Computed values

* Cu2TaS4 (No. 111): r²SCAN+rVV10 ΔEf -0.63 eV/atom
* Ca3Ag2Au (No. 123): r2SCAN total DOS at the Fermi energy calculated with SOC 0.77 per eV per atom
* TiW2 (No. 69): r2SCAN L* 78, CIELAB red-green coordinate a* 2, yellowness (b*) 3, chroma C* 4
* Ag4Se2S (No. 12): r2SCAN g(EF) 0.15 per eV per atom
* Mg2Ag5Ga5 (No. 12): r2SCAN Bader volume averaged over Mg sites 6.1 Å^3, Bader volume averaged over Ag sites 20.0 Å^3, Bader volume averaged over Ga sites 19.1 Å^3
* Gd4FeO4Se4 (C2/m): r2SCAN g(EF) 0.18 per eV per atom
* Cu7Sn (No. 225): r2SCAN total DOS at the Fermi energy calculated with SOC 0.24 per eV per atom
* Rb3CdZn2F9 (P-3m1): r²SCAN+SOC spin-orbit-induced spin splitting in the valence band 0.00 meV, linear spin-splitting coefficient for holes 0.00 eV Å, spin splitting ΔCB 0.00 meV, spin-splitting parameter α of the conduction band 0.00 eV Å
* SrPd4GaSn2 (No. 166): r2SCAN abs. cross section per particle volume (small sphere in water, 400–700 nm) 29 μm²/μm³, abs. cross section per particle volume (small sphere in water, 700–1350 nm) 4.3 μm²/μm³
* CaMgPd2Al2 (No. 164): r2SCAN L* 90, CIELAB red-green coordinate a* -10, yellowness (b*) 35, chroma C* 36
* La3AgGa3Ge2 (No. 189): r2SCAN spectral reflectance R(λ) at 450 nm 55 %, spectral reflectance R(λ) at 550 nm 61 %, spectral reflectance R(λ) at 633 nm 61 %, spectral reflectance R(λ) at 650 nm 61 %
* HfNb5Mo4 (No. 123): r2SCAN g(EF) 0.94 per eV per atom